Simulation summary

Crystal; Symmetry; System; Functional; Result
diamond (C); -; substitutional Ba (Ba_C); r²SCAN; "Bader charge of the Ba atom in charge state +2 1.37 e; Bader charge of the Ba atom in charge state +1 1.31 e; Bader charge of the Ba atom in charge state 0 1.30 e; Bader charge of the Ba atom in charge state -1 1.19 e; Bader charge of the Ba atom in charge state -2 1.12 e"
fluorite CeO₂; -; Ce-site Ba (Ba_Ce); r²SCAN; "Bader charge of the Ba atom in charge state +2 1.59 e; Bader charge of the Ba atom in charge state 0 1.56 e; Bader charge of the Ba atom in charge state -2 1.53 e"
MgAl₂O₄ spinel; -; Mg-site Ba (Ba_Mg); r²SCAN; Bader charge of the Ba atom in charge state 0 1.50 e
ZrO2; P42/nmc; Ba on Zr's site; r²SCAN; "Bader charge of the Ba atom in charge state 0 1.55 e; Bader charge of the Ba atom in charge state -2 1.51 e"